In2Al3As3Sb2 (I-4m2) by HSE06 -> lattice parameter along the a axis 6.039 Å, cell length b 6.039 Å, c-axis length 30.25 Å, ρ 4.690 g/cm³, mean NN distance 2.589 Å, average nearest-neighbor distance around In (CN = 4) 2.639 Å
LaCu2F6 (C2/m) by PBEsol -> longitudinal wave speed c_L in a polycrystal 3.763 km/s, shear sound speed (polycrystalline) 1.748 km/s, elastic Debye temperature θ_D 239.2 K
wurtzite aluminum nitride, Na substitutional on Al, 1 out of 24 by r²SCAN50 -> net spin magnetic moment per cell 2 μB
Mg4Ta3TiN8 (R-3m), O substituting for N (next to 3 Mg, 2 Ta and 1 Ti), 1 in 16 by PBEsol -> N(E) within ~0.4 eV of E_F 0.279 states/eV per atom
BaCuSb(11-20) surface (P6_3/mmc), film thickness 9.1 Å by N12 (remark: doubtful: it includes the strain energy of another functional's geometry) -> surface energy per unit area 0.58 J/m^2
Rb2LiVBr6 (P-3m1), neutral Rb vacancy, 30-atom cell by r2SCAN -> spin polarisation of the electronic states near the Fermi level 97.99 %, net spin magnetic moment per cell 5 μB, largest single-site spin moment (m_max) 1.669 μB
PtPd3(100) surface (I4/mmm), film thickness 7.8 Å by HSE06 -> theoretical E_g 0.00 eV
ScZrZn2 (Fm-3m) by HSE06 -> N(E) within ~0.4 eV of E_F 0.587 states/eV per atom
In3GaTe2Se2 (Pm) by HSE06+D3(BJ) -> theoretical largest eigenvalue gap in the neighborhood of the Fermi level 0.922 eV, theoretical energy gap between occupied and unoccupied states 0.922 eV
Sr2Rh, (111) film, about 8 Å thick, with Na for the outermost Sr by PBEsol+DMFT -> largest persistent d-electron local moment in the paramagnet 0.006 μB, maximum equal-time d-shell moment 0.812 μB
Ga2Al4AsSb5 (C2), neutral Sb-site vacancy (site 1 of 5), 36-atom simulation cell by AM05 (remark: doubtful: the moment doesn't fit the electron count, so bands are partly filled on this k-mesh) -> theoretical energy gap between occupied and unoccupied states 0.000 eV
Cs2La2SSe3 (P3m1), As substitutional on Se (site 2 of 3), with 8.33% arsenic by r2SCAN -> theoretical largest eigenvalue gap in the neighborhood of the Fermi level 1.804 eV, theoretical energy gap between occupied and unoccupied states 0.000 eV
SrMg4Ga2 (Cmmm) by r2SCAN -> average volume per atom 23.7 A^3/atom
Mg13Mn (C2/m) by PBEsol (remark: not the ground state; without LO-TO splitting) -> maximum zone-center phonon frequency (no LO-TO splitting) 285 cm^-1
Ba3Ca (Fm-3m) by r2SCAN -> N(E) within ~0.4 eV of E_F 1.433 states/eV per atom
LaScNi2Si2 (P-3m1), (11-20) surface, 6.2 Å film by HISS -> theoretical E_g 0.00 eV
MnFeSi2 (Fm-3m), Ni substitutional on Mn, 1 out of 8 by PBEsol+DMFT -> largest persistent d-electron local moment in the paramagnet 0.170 μB, maximum equal-time d-shell moment 1.726 μB
MnFeCoNi(11-20) surface (P3m1), film thickness 4.9 Å by MEAM (force field) -> surface energy per unit area 1.95 J/m^2
La8GeP3Te4 (R-3m), I substitutional on Te (site 1 of 2), 1 out of 8 by HSE06 (remark: doubtful: it includes the strain energy of another functional's geometry) -> substitutional energy 0.89 eV
SrHf3N4 (P63/mmc), neutral Sr interstitial, 48-atom cell by r2SCAN -> N(E) within ~0.4 eV of E_F 0.214 states/eV per atom
Y2HfN3(110) surface (I4/mmm), film thickness 9.5 Å by HSE06 (remark: doubtful: it includes the strain energy of another functional's geometry) -> surface energy per unit area 1.10 J/m^2
SnSiGe2 (C222), neutral Sn-site vacancy (site 2 of 2), 24-atom simulation cell by r2SCAN -> mean outward NN displacement Δr around the defect 0.045 Å, largest displacement magnitude among host-lattice atoms 0.136 Å
FePd6Au5 (Cmmm) by PBEsol -> longitudinal wave speed c_L in a polycrystal 4.118 km/s, shear sound speed (polycrystalline) 1.820 km/s, elastic Debye temperature θ_D 246.0 K
MgLaRh4 (F-43m), neutral antisite Rh on the Mg sublattice, pure-element reservoirs, 24-atom supercell by MACE-MPA-0 (machine-learned potential) -> formation enthalpy 1.99 eV